First-principles data

cleavage of the Si–Ge bond by aqueous HF2⁻ in the SiH(OH)2-GeH3 cluster model of SiGe, 3 additional explicit water molecules, 1 M etchant, associative mechanism; DLPNO-CCSD(T)/CBS//B3LYP-D4 plus ωB97M-V/SMD solvation (remark: this method missed its lab check; the change with temperature is unreliable; ωB97M-V's barriers for Ge and SiGe are far above those from measured etch rates); log10(k_Eyring/s⁻¹) per bond at 80 °C with 1 mol/L etchant 3.4
Ge-H scission by F⁻(aq) (SiGe model cluster: Ge(SiH3)3-H), direct mechanism with no adduct intermediate, 3 additional explicit waters, etchant concentration 1 mol/L; PBE0-D3(BJ)/SMD//B3LYP-D4 (remark: this method missed its lab check; the change with temperature is unreliable; a lower path may exist; ωB97M-V's barriers for Ge and SiGe are far above those from measured etch rates); log10(k_Eyring/s⁻¹) per bond at 80 °C with 1 mol/L etchant -16.1
aqueous cleavage of the Hf-O bond of Hf(OH)3-OZr(OH)3 (a cluster model of doped or mixed HfO2) by acid hydrolysis with H3O⁺, with 3 extra water molecules treated explicitly, 1 mol L⁻¹ etchant, via hydrolysis; PBE0-D3(BJ)/SMD//B3LYP-D4 (remark: this method missed its lab check; the change with temperature is unreliable; the metal has fewer neighbors than in many solids, so may react far more easily than its film; the metal may hold too few waters; ωB97M-V's barriers on metals are below measured ones; forms with a further bridge, which can be much lower, were left out); log10(k_Eyring/s⁻¹) per bond at 80 °C with 1 mol/L etchant 5.5; log10(k_Eyring/s⁻¹) per bond at 160 °C with 1 mol/L etchant 6.7
aqueous cleavage of the B-O bond of B(OH)2-OSi(OH)3 (a cluster model of borosilicate glass) by water (helped by H2PO4⁻), 3 additional explicit water molecules, 1 M etchant, associative mechanism; ωB97M-V/C-PCM//B3LYP-D4 (remark: this method missed its lab check; the change with temperature is unreliable); log10(k_Eyring/s⁻¹) per bond at 80 °C with 1 mol/L etchant 7.2; log10(k_Eyring/s⁻¹) per bond at 160 °C with 1 mol/L etchant 6.2
aqueous oxidation of the Si-H bond of Si(OSiH3)3-H (a cluster model of silicon's native oxide) by H2O2 with F⁻, 3 extra explicit H2O, preassociated etchant at 1 mol/L, multistep oxidation; r2SCAN-D4/SMD//B3LYP-D4 (remark: this method missed its lab check; the change with temperature is unreliable); log10(k_Eyring/s⁻¹) per bond at 80 °C with 1 mol/L pre-associated etchant 3.5
B–O bond cleavage in the borosilicate glass cluster model [B(OH)3-OSiH3]⁻ by HF2⁻ in aqueous solution, 3 additional explicit water molecules, 1 M etchant, dissociative pathway; PBE0-D3(BJ)/SMD//B3LYP-D4 (remark: this method missed its lab check; the change with temperature is unreliable; continuum solvation is poor at so high a charge); log10(k_Eyring/s⁻¹) per bond at 80 °C with 1 mol/L etchant 5.2
Si–N bond-breaking reaction between HF and Si(NH2)2(OH)-NH2 (silicon nitride in the cluster approximation) under aqueous conditions, 3 additional explicit water molecules, 1 M etchant, associative mechanism; PBE0-D3(BJ)/SMD//B3LYP-D4 (remark: this method missed its lab check; the change with temperature is unreliable; ωB97M-V's Si-N barriers are far below those from measured etch rates); log10(k_Eyring/s⁻¹) per bond at 80 °C with 1 mol/L etchant 8.7
wet-etch reaction in which liquid water breaks the Si-Si bond of silicon modeled as a Si(SiH3)3-SiH3 cluster, model with 3 extra explicit waters, reacting directly in pure water without forming an adduct; LC-ωPBE-D3(BJ)/SMD//B3LYP-D4 (remark: this method missed its lab check; the change with temperature is unreliable); log10 k (Eyring, per bond, k in s⁻¹, 80 °C, pure water) -13.1; log10 k (Eyring, per bond, k in s⁻¹, 160 °C, pure water) -9.7